DFT results

orthorhombic NbPt2 [#71] / Meep, on r²SCAN / wire-grid PER at 365 nm 42.7 dB / 365 nm transmittance as a wire-grid polarizer 63 %
Cd3TeSe2 [P3m1] / r²SCAN+rVV10 / elastic shear modulus 14 GPa / elastic modulus 37 GPa
orthorhombic Cu2MgSiS4 [#31] / derived from AMSET without the carriers' screening of phonons (r²SCAN's bands fitted to HSE06's, with spin-orbit coupling), and from the phonons' Boltzmann equation (r²SCAN) / peak n-type ZT at 600 K with the lattice thermal conductivity scaled from 300 K 0.133
Ag2GaBSe4 [I-4] / DFT-HSE06 / calculated smallest direct band-gap energy Eg,dir 1.94 eV / ρ 5.76 g cm⁻³ / formation energy with respect to competing phases 25 meV/atom